First-principles data

Task: estimate the HSEsol result for ordered Ba0.5Sr0.5Ca2PBi (space group P4mm) (P4mm-type order, 0% pairs of dissimilar atoms) (remark: doubtful: it includes the strain energy of another functional's geometry).
Answer: energy relative to the I4mm ordering -2.300 meV atom⁻¹

Q: What does vdW-DF-cx give for N (space group P-1)?
A: The electron effective mass m* is 1.44 m_e.

Task: estimate the MS-B86bl result for U4ReOsAl6 (space group P-3m1) (+4.5% uniaxial strain along [0001]).
Answer: net magnetization 0.72 μB per atom

Q: What does r²SCAN+SOC give for Nb10Pb7 (space group P-31m) (-0.8% biaxial strain in the (0001) plane)?
A: The cell volume per atom is 21.0 Å3/atom.

Q: What does SevenNet-l3i5 (machine-learned potential) give for TiMgO3 (space group R-3c)?
A: The E_form is -2.84 eV per atom.
Measurements on TiMgO3 (R-3) find a formation enthalpy of -1576.2 kJ/mol.

Task: estimate the rSCAN result for InZn2Pd3 (space group P4/mmm).
Answer: density of states within about 0.2 eV of the Fermi energy 0.361 states/eV per atom

Task: estimate the rVV10 result for C4H2N4S4 (space group C2/c).
Answer: calculated smallest valence-to-conduction band gap at the same k-point 3.020 eV

Q: What does HSE12s give for HgAgCuSiS4 (space group I-4)?
A: The cell volume per atom is 21.0 Å3/atom.